Simulation summary

r2SCAN+rVV10 run on ZrPbAl₂O₆ (R3, no. 146), ordering with R3 symmetry, 23% of pairs unlike finished: theoretical band gap = 3.22 eV
HSE06 run on Ni3Pt4Cu (P4/mmm), +2% uniaxial strain along [001] finished: theoretical band gap = 0.00 eV
HSE06 run on In₂PdBr₄Cl₂ (I4/mmm, no. 139), uniaxial strain ε = -1% along [001] finished: theoretical band gap = 0.84 eV
TASK run on GeBi₂Sb₂S₇ (P3̄m1, no. 164) finished: theoretical band gap = 1.02 eV